Pm-3m TbMg(100) on top of Pm-3m SrTiO3(100)
functional: r2SCAN+rVV10 with HSE06 band edges
remark: this method failed a lab check: a barrier's change between two metals on one substrate; 4f levels left out
electron injection barrier: 0.10 eV
hole injection barrier: 3.24 eV

crystalline Hf3NbN4 on amorphous Al2O3 with 2 O/nm² between them
functional: r2SCAN
remark: a learned potential made the glass; this method failed its lab check
effective gate work function φm,eff: 3.741 eV